DFT results

With HSE06-D3(BJ)//r2SCAN+rVV10, we obtain for the ligand transfer F* + SOCl2 → Cl* + SOFCl, which hands Cl to a top Si atom (originally bonded to 3 O and 1 F) on α-cristobalite SiO2(101) with 4.9 F per nm² (1.63 nm² cell) (remark: r2SCAN+rVV10 missed its lab check on barriers) an activation barrier (from the adsorbed state) of 2.54 eV, a transition-state energy (relative to the separated reactants) of 2.18 eV, a reverse barrier (from the adsorbed products) of 1.98 eV and an overall barrier (largest rise from any state to a later one, desorption included) of 2.54 eV.